Computed values

DFT (r2SCAN) gives ZnHf2P (P21/m, No. 11) a nearest neighbours (Zn–P) of 2.43 Å and a nearest neighbours (Hf–P) of 2.64 Å. DFT (r2SCAN) predicts that In5PdS8 (F-43m, No. 216) has a nearest neighbours (Pd–S) of 2.41 Å and a nearest neighbours (In–S) of 2.51 Å. DFT (r2SCAN) predicts that Ga2CoSc5 (Pbam, No. 55) has a nearest neighbours (Sc–Co) of 2.61 Å and a nearest neighbours (Sc–Ga) of 2.81 Å. DFT (r2SCAN) predicts that In9Cu4Sc11 (Cmmm, No. 65) has a nearest neighbours (Sc–Cu) of 2.70 Å, a nearest neighbours (Cu–In) of 2.87 Å and a nearest neighbours (Sc–In) of 2.98 Å. r²SCAN+rVV10 predicts that Ag3K2FrAs2 (R-3m, No. 166) has a nearest neighbours (Ag–As) of 2.55 Å, a nearest neighbours (K–As) of 3.43 Å and a nearest neighbours (Fr–K) of 3.86 Å. r²SCAN+U predicts that CuMn2F9 (C2/m) has a nearest neighbours (Mn–F) of 1.79 Å and a nearest neighbours (Cu–F) of 1.86 Å. r²SCAN+U gives TaFeSr2O6 (P21/c, No. 14) a nearest neighbours (Ta–O) of 1.98 Å, a nearest neighbours (Fe–O) of 2.02 Å and a nearest neighbours (Sr–O) of 2.56 Å. DFT (r2SCAN) predicts that GdPt2Ge2 (P4/nmm) has a nearest neighbours (Pt–Ge) of 2.43 Å and a nearest neighbours (Gd–Ge) of 3.28 Å. DFT (r2SCAN) gives AlCu2SrSi (Imm2, No. 44) a nearest neighbours (Cu–Si) of 2.44 Å, a nearest neighbours (Cu–Al) of 2.51 Å and a nearest neighbours (Sr–Cu) of 3.17 Å. DFT (r2SCAN) gives HoSm3Li4Se8 (R-3m, No. 166) a nearest neighbours (Li–Se) of 2.85 Å, a nearest neighbours (Ho–Se) of 2.86 Å and a nearest neighbours (Sm–Se) of 2.90 Å. r²SCAN+rVV10 predicts that AgCeCsS3 (Cmcm, No. 63) has a nearest neighbours (Ag–S) of 2.48 Å, a nearest neighbours (Ce–S) of 2.76 Å and a nearest neighbours (Cs–S) of 3.48 Å. DFT (r2SCAN) predicts that Al2FeMn (I4/mmm, No. 139) has a nearest neighbours (Fe–Al) of 2.65 Å and a nearest neighbours (Mn–Al) of 2.65 Å. DFT (r2SCAN) gives Ho2LiRbO4 (Cmcm, No. 63) a nearest neighbours (Li–O) of 1.91 Å, a nearest neighbours (Ho–O) of 2.23 Å and a nearest neighbours (Rb–O) of 2.89 Å. DFT (r2SCAN) predicts that Ga3IrRhNiTi3 (P-6, No. 174) has a nearest neighbours (Ni–Ga) of 2.43 Å, a nearest neighbours (Rh–Ga) of 2.60 Å, a nearest neighbours (Ir–Ga) of 2.63 Å and a nearest neighbours (Ti–Ir) of 2.66 Å. r²SCAN+rVV10 predicts that RbCs4At5 (Immm, No. 71) has a nearest neighbours (Rb–At) of 3.77 Å and a nearest neighbours (Cs–At) of 3.88 Å. DFT (r2SCAN) gives WZr2B6 (P6/mmm, No. 191) a nearest neighbours (B–B) of 1.76 Å, a nearest neighbours (W–B) of 2.48 Å and a nearest neighbours (Zr–B) of 2.51 Å.